Computed values

According to r2SCAN+D3(BJ), CN<sub>2</sub>OS<sub>2</sub> (space group P2<sub>1</sub>2<sub>1</sub>2<sub>1</sub>) (under 1 GPa pressure) has a calculated band gap of 2.4 eV.
At the hybrid DFT (HSE06) level, chromium monoboride (space group Cmcm) (shear strain of +0.75% between the [001] and [010] directions) shows a calculated band gap of 0.0 eV. In experiments on unstrained CrB (orthorhombic, Bf type, Cmcm), the band gap is 0 eV (metallic, no gap).
According to hybrid DFT (HSE06), CdMgS<sub>2</sub>Se<sub>2</sub>Zn<sub>2</sub> (space group C2) has a calculated band gap of 2.7 eV.
According to hybrid DFT (HSE06), Cs2PdCl4 (space group P4/mmm) has a calculated band gap of 3.4 eV.